First-principles data

AM05+U run on HfZrTi2O8 [C222] (remark: doubtful: it includes the strain energy of another functional's geometry) finished: energy relative to the composition-weighted average of HfTiO4 and ZrTiO4 in their I-4m2 forms = 0.652 meV per atom